| Formula | Case | Theory | Remark | net Rh loading per cycle at T = 400 °C [atoms/nm²] |
|---|---|---|---|---|
| thermal atomic layer deposition of rhodium on Rh(111) from alternating pulses of RhCl₃ and AlH₃(N(CH₃)₃) | doses: 10 Pa for 2 s then 100 Pa for 10 s, with 5 s purges | a mean-field microkinetic model on r2SCAN+rVV10//rev-vdW-DF2 (worse than guessing on published processes) | this model missed its lab check; some by-products' volatility is assumed; saturation is unsure, as dense layers rebuild the surface; the slab's lower magnetic state isn't used; the cycles deposit an excess of the co-reactant's metal, off the film's composition, with solid C favoured; the co-reactant alone keeps depositing its own metal | 29 |